r2SCAN+rVV10 run on Ag2CuVTe4 [P-42m] finished: total magnetic moment per atom = 0.00 μ_B/atom
DFT (r2SCAN) run on half-Heusler YNiBi finished: total magnetic moment per atom = 0.00 μ_B/atom
DFT (r2SCAN) run on Mn2Fe7 [P-3m1] finished: total magnetic moment per atom = 2.91 μ_B/atom
DFT (r2SCAN) run on MgHgSn2P4 [I-4] finished: total magnetic moment per atom = 0.00 μ_B/atom